{"compound": "SnZrHfSe6", "space_group": "R3", "system": "2D form, 1L", "method": "HSE06+D3", "computed direct gap Eg,dir [eV]": 1.402}
{"compound": "(010)-oriented ordered In0.75Ga0.25P0.25Sb0.75 surface", "space_group": "Cm", "system": "thickness t = 8.8 Å", "method": "GAM", "computed direct gap Eg,dir [eV]": 1.001}
{"compound": "ordered Hf0.25Zr0.25Ti0.5S2", "space_group": "C2/m", "system": "2D form, 2-layer-thick film", "method": "HSE06+D3", "computed direct gap Eg,dir [eV]": 1.221}
{"compound": "vacancy-ordered double perovskite Rb2PdBr6", "space_group": "Fm-3m", "system": "(110) surface, 10.9 Å film", "method": "HISS", "computed direct gap Eg,dir [eV]": 2.123}